Computed values

transition-state theory on optB88-vdW//r²SCAN+rVV10 run on pristine Ru(0001), reaction [C4H9S]* + Ru(chd)(CO)3 → [C4H9S]Ru(chd)(CO)2* + CO (Ru(chd)(CO)3 = tricarbonyl(1,3-cyclohexadiene)ruthenium) at a full inhibitor layer of butanethiol (bound by BuSH → C4H9S* + ½ H2; 5.7 per nm²), supercell area 1.57 nm², p_gas = 10 Pa (remark: not checked against measurements; from a constrained structure, not a true saddle; the final products' energy is unknown; with estimated vibrations) finished: log10(r_net / s⁻¹) per site at 150 °C, competing reactions neglected = -72.9, log10(r_net / s⁻¹) per site at 250 °C, competing reactions neglected = -59.8, log10(r_net / s⁻¹) per site at 350 °C, competing reactions neglected = -50.8
HSE run on an O vacancy in amorphous Ga-Zn oxide (Ga:Zn = 1:1), mean over 3 sites with 3 Ga around the O site, Fermi level at the conduction band minimum, against ½O2 (remark: a learned potential made the glass; not checked against measurements) finished: formation energy of the defect in the 0 charge state = 4.04 eV
r²SCAN run on amorphous In-Ga-Zn oxide (In:Ga:Zn = 2:1:3), O atom (neighbours Zn at 1.91 Å (which has 3 O), Zn at 1.92 Å (5 O), Zn at 1.96 Å (5 O), Zn at 2.36 Å (4 O); 2.6 Å from the defect) at interstitial H (charge 0; as H on metal; nearest metals Zn at 1.7 Å, Zn at 1.8 Å, Zn at 2.1 Å, Zn at 3.5 Å and Ga at 3.5 Å) (remark: a learned potential made the glass; the structure isn't a minimum in HSE06; this form is never the stable one in HSE06) finished: s contribution to the local spin moment in the PAW sphere = 0.003 electrons, p spin population ρp inside the atom's PAW sphere = 0.105 electrons
rev-vdW-DF2 run on dissociation of adsorbed Al(CH3)2I into adsorbed Al(CH3)2 and I on Cu(111) (remark: this method puts whole depositions too far uphill) finished: ΔEr (each adsorbed species calculated separately) = 0.11 eV
LAK on r²SCAN geometries run on InGaZnO4 quenched into the amorphous state at 3 K ps⁻¹, O atom (bonded to 3 In and 1 Ga at 1.86 to 2.31 Å), defect-free quenched configuration #1 (remark: such values missed their lab check; a learned potential made the glass) finished: oxygen-17 quadrupolar coupling C_Q = -1.75 MHz
r²SCAN+rVV10 run on rock-salt GaN co-doped with 16.7 at.% Zn and 8.33 at.% Nb (cation basis), 0 GPa, Ga36Zn8Nb4N48 quasirandom supercell, single configuration finished: effective coordination number of gallium = 5.8, average first-shell bond length of Ga = 2.105 Å, effective coordination number of niobium = 5.4, average first-shell bond length of Nb = 2.078 Å, effective coordination number of zinc = 5.8, average first-shell bond length of Zn = 2.193 Å
LDA run on monoclinic (P21/c) ZrO2 with Zn on 9.38% of the cation sites and compensating vacancies on 4.69% of the O sites, stress-free, one quasi-random Zr29Zn3O61 cell (remark: not checked against measurements) finished: pseudocubic lattice parameter, shortest axis = 5.103 Å, intermediate pseudocubic lattice parameter = 5.117 Å, longest pseudocubic axis = 5.252 Å
r²SCAN+rVV10 run on Ni_5 on β-Mo2N-structured tetragonal W2N(001), bare surface, no chemical reaction with the support (remark: this method missed its lab check; rests on an intact structure that is metastable against reacting with the surface; the slab's magnetism may be an artefact; the surface is metastable, as it has a lower form) finished: energy of the heaped or upright form less the flat-lying form = 1.45 eV